First-principles data

We ran r²SCAN on U2ReSi3 in P6_3/mmc and found that its Si 3p electron count per atom (filled states) is 2.5 and its normalized first moment of the occupied Si 3p projected density of states about EF is -4.06 eV.
When Ag3Ga6Al in P-3m1 is calculated with r²SCAN, the 400–700 nm absorption cross section per volume of a sphere in water in the small-particle limit is 5.1 μm²/μm³ and the 700–1350 nm absorption cross section per volume of a sphere in water in the small-particle limit is 1.9 μm²/μm³.
When Nb14RhGa in Cmmm is calculated with r²SCAN, the ε2^inter(0.5 eV) is 157, the ε2^inter(0.75 eV) is 87, the ε2^inter(1 eV) is 57, the ε2^inter(1.25 eV) is 43, the ε2^inter(1.5 eV) is 35 and the ε2^inter(2 eV) is 25.
We ran r2SCAN+rVV10 on KRhH2F8 in P-1 and found that its F 2p electron count per atom (filled states) is 5.5 and its VBM-referenced center of mass of the occupied F 2p partial DOS is -3.41 eV.
We ran r²SCAN on Y3HfZr2N6 in C2/m and found that its g(EF) is 0.23 per eV per atom.
We ran r2SCAN+rVV10 shifted to the HSE06 gap on Ba3AsP in P2_1/c and found that its calculated energy difference ΔE (absorption onset minus band gap) is 0.20 eV, its absorption threshold for vertical transitions at α = 10 μm⁻¹ is 1.89 eV, its absorption coefficient at 589 nm from direct transitions is 19 per μm and its theoretical maximum power conversion efficiency of a 0.5 μm thick solar cell from direct absorption is 26.6 %.
When SrNiPdBi2 in P2_1/m is calculated with r²SCAN, the g(EF) is 0.48 per eV per atom.
We ran r²SCAN on Cu2Si in I4_1/amd and found that its unscreened free-carrier plasma energy ħω_p is 6.62 eV, its lowest of the three principal unscreened plasma energies is 6.09 eV, its first (lowest) plasmon energy is 18.35 eV, its plasmonic FOM (−Re ε/Im ε) at 633 nm is 0.74, its total solar absorptance of an opaque surface is 28 % and its daylight transmission at 10 nm thickness is 24 %.
We ran r²SCAN on RaGaSiH in P3m1 and found that its formation energy relative to the convex hull is 16 meV/atom, its atomisation energy per atom is 3.25 eV per atom, its crystallographic density Dx is 6.09 g/cm³ and its E_form (SOC) is -0.429 eV per atom.
We ran r²SCAN on Ca2GaGe3 in Cm and found that its Ga 4s electron count per atom (filled states) is 1.3, its normalized first moment of the occupied Ga 4s projected density of states about EF is -6.48 eV, its Ga 4p electron count per atom (filled states) is 2.3, its normalized first moment of the occupied Ga 4p projected density of states about EF is -3.65 eV, its Ge 4s electron count per atom (filled states) is 1.5 and its normalized first moment of the occupied Ge 4s projected density of states about EF is -8.53 eV.
We ran r²SCAN on MoPd4Pt4 in I4/mmm and found that its ε2^inter(3 eV) is 15 and its ε2^inter(5 eV) is 5.3.
When Ta4Nb5Ru in P4/mmm is calculated with r²SCAN, the ε2^inter(0.5 eV) is 95, the ε2^inter(0.75 eV) is 39, the ε2^inter(1 eV) is 29, the ε2^inter(1.25 eV) is 27, the ε2^inter(1.5 eV) is 28 and the ε2^inter(2 eV) is 20.
When CdMn3Cl8 in R-3m is calculated with r2SCAN+U+rVV10, the formation energy relative to the convex hull is 3 meV/atom and the crystallographic density Dx is 3.32 g/cm³.
When KTl2VSe4 in I-42m is calculated with r2SCAN+rVV10 shifted to the HSE06 gap, the ordinary refractive index at 589 nm is 3.58 and the refractive index along the c axis at 589 nm is 2.88.
We ran r2SCAN+rVV10 on Y8Ge3AsTe3 in R-3m and found that its g(EF) is 0.28 per eV per atom.
We ran r2SCAN+rVV10 on C20H15NO3 in P-1 and found that its dNN(H–O) is 1.01 Å, its dNN(C–H) is 1.08 Å, its dNN(C–O) is 1.23 Å, its dNN(C–N) is 1.34 Å and its shortest C–C distance is 1.37 Å.
When Cs4Fe2O5 in C2/c is calculated with r2SCAN+U shifted to the HSE06 gap, the absorption threshold for vertical transitions at α = 1 μm⁻¹ is 4.04 eV, the calculated energy difference ΔE (absorption onset minus band gap) is 0.15 eV, the absorption threshold for vertical transitions at α = 10 μm⁻¹ is 4.24 eV, the absorption coefficient at 589 nm from direct transitions is 0.00 per μm and the theoretical maximum power conversion efficiency of a 0.5 μm thick solar cell from direct absorption is 0.0 %.
We ran r2SCAN shifted to the HSE06 gap on elpasolite Rb2KCuF6 and found that its long-wavelength refractive index is 1.50, its electronic part of the relative permittivity (εel) is 2.26, its n(589 nm) is 1.52, its reciprocal dispersive power is 34, its absorption threshold for vertical transitions at α = 1 μm⁻¹ is 4.39 eV and its calculated energy difference ΔE (absorption onset minus band gap) is 0.00 eV.
When (H3O)SO3Cl in Pnma is calculated with r2SCAN+rVV10, the V/N is 12.1 Å3/atom.
When BiAuTe2 in R-3m is calculated with r2SCAN shifted to the HSE06 gap + SOC, the calculated energy difference ΔE (absorption onset minus band gap) is 0.26 eV, the absorption threshold for vertical transitions at α = 10 μm⁻¹ is 1.38 eV, the absorption coefficient at 589 nm from direct transitions is 45 per μm and the theoretical maximum power conversion efficiency of a 0.5 μm thick solar cell from direct absorption is 16.5 %.
We ran r²SCAN on Na3Ba(O2)4 in I4/mmm and found that its volume magnetization μ0M is 0.21 T and its spin polarization of the density of states at the Fermi level is -100 %.
When La2Pt4CuAl3 in P-4m2 is calculated with r²SCAN, the Cu 3d electron count per atom (filled states) is 9.7, the normalized first moment of the occupied Cu 3d projected density of states about EF is -2.79 eV, the Al 3p electron count per atom (filled states) is 2.1 and the normalized first moment of the occupied Al 3p projected density of states about EF is -3.35 eV.
We ran r2SCAN+rVV10 on Li2NbI6 in R-3 and found that its volume magnetization μ0M is 0.039 T.
When Y3Pt2Al3 in Pnma is calculated with r²SCAN, the bare plasma frequency ωpl is 2.31 eV, the rms band velocity at the Fermi level is 2.49 ×10⁵ m/s, the λ × ρ0 is 24.9 ×10⁻¹⁶ Ω m², the lowest free-carrier plasma energy is 1.50 eV, the max. plasma freq. is 2.78 eV and the electrical resistivity times electron mean free path (ρ·λ) for transport along the best axis is 17.1 ×10⁻¹⁶ Ω m².